* SrCu2Se2 (space group P-3m1), (11-20) surface, 4.1 Å film: HISS calculated smallest direct gap 2.471 eV
* gahnite (zinc aluminate), Br_{O}, substitution level 1/16: HSE06 (remark: doubtful: it includes the strain energy of another functional's geometry) substitution energy 8.1 eV
* tetragonal Ag2In2Sn (space group P4/mbm, #127), (1 0 0) surface, 12.3 Å thick film: MACE-MPA-0 (machine-learned potential) (remark: doubtful: the cells may differ in a second way, such as a distortion that only some of them made, so their differences needn't come from the stated change) surface energy 0.4 J/m²
* cubic AgCr4AlS8 (space group F-43m, #216), Ag_{i}×, simulation box of 28 atoms: PBEsol+DMFT (remark: not the ground state) largest lasting moment of a d shell in the paramagnet 3.355 μB, largest instantaneous moment of a d shell 3.545 μB
* HfPt3Se8, Fe_{Pt} (site 2 of 2) in a sheet, substitution level 1/9: GGA-PBEsol work function 5.2 eV
* orthorhombic La3Ni2Si3 (space group Cmcm, #63), (0 0 1) surface, 7.6 Å thick film: r²SCAN+rVV10 work function 3.8 eV
* HgAs2 (space group P-3m1): HSE06 (remark: doubtful: it includes the strain energy of another functional's geometry) formation energy 0.1 eV per atom
* FePt2Ni8, (100)-oriented film, ~12 Å thick, indexed on the ordered crystal's axes, outermost Pt replaced by Mn: r²SCAN work function 4.0 eV
* orthorhombic Ge7C (space group Pmm2, #25), Mn_{Ge} (site 1 of 5), substitution level 1/56: r²SCAN substitution energy 1.0 eV
* cubic CsYbBr3 (space group Pm-3m): HSE06 lattice constant a 5.789 Å
* Zr2Si (space group I4/mcm), Cr substituting for Zr, 25% Cr: r²SCAN+SOC density of states within about 0.4 eV of the Fermi level 0.585 states/eV per atom, net spin moment of the cell 1.877 μB, largest spin moment on one atom 3.335 μB, largest orbital moment on one atom, in size 0.018 μB
* Sc5Rh6Ga (space group Immm): MACE-MPA-0 (machine-learned potential) lowest optical phonon at the zone centre (negative if imaginary) 106.1 cm⁻¹
* orthorhombic Zr3GaO (space group Cmcm, #63): LDA density of states within about 0.2 eV of the Fermi level 0.546 states/eV per atom
* monoclinic Li2PbGeS3Se (space group Cm, #8): LDA mean electronic relative permittivity 8.448, long-wavelength refractive index (mean over directions) 2.906
* monoclinic In4Al2N5As (space group Cm, #8), Vac_{In}× (site 1 of 4), 36-atom simulation cell, with respect to the elemental phases: optB88-vdW (remark: doubtful: it includes the strain energy of another functional's geometry) formation energy 2.9 eV
* Cd5HgO6 (space group C2/m), (010) surface, 10.0 Å film: GGA-PBEsol work function 4.9 eV
* In3Ga3SeTe5 (space group Cm), sheet, 1 layer: LDA (remark: doubtful) ionization potential 5.3 eV
* tetragonal FeZn2 (space group I4_1/amd, #141), (0 0 1) surface, 16.3 Å thick film: HSEsol net magnetic moment 0.9 μB per atom
* tetragonal Na4TcO5 (space group I4, #79), Mg_{Na}, substitution level 1/12: r²SCAN (remark: doubtful: the cells may be in different spin or electronic states, so their differences needn't come from the stated change) density of states within about 0.4 eV of the Fermi level 0.416 states/eV per atom
* LaY4Al2, (11-20)-oriented film, with a thickness of about 8 Å, orientation given in the ordered crystal's own axes: GGA-PBEsol lattice constant a 8.348 Å, lattice constant b 9.198 Å, mean distance to the nearest neighbour 3.064 Å, height between the outermost atoms 5.662 Å
* BeHg3S4 (space group Amm2): GGA-PBEsol calculated band gap 0.2 eV
* cubic Mn2RuSn (space group F-43m, #216), (1 1 0) surface, 4.3 Å thick film: HSE06 density of states within about 0.2 eV of the Fermi level 0.310 states/eV per atom, spin polarisation near the Fermi level -25.34 %, largest spin moment on one atom 4.275 μB
* monoclinic ZrTa3Ir4Si4 (space group Pm, #6), Mo_{Ta} (next to 6 Ir, 5 Si and 4 Ta), substitution level 1/6: r²SCAN lattice constant a 6.422 Å, lattice constant b 3.820 Å, lattice constant c 7.293 Å, mean distance from the doped site to its 15 nearest neighbours 2.943 Å, change in volume per atom -0.472 %
* trigonal Y4Ag4TeSe7 (space group P3m1, #156): HSE06 (remark: doubtful: the cell and its end members may not have kept one structure) energy of mixing from YAgSe2 and YAgTe2 in the P-3m1 structure 5.602 meV/atom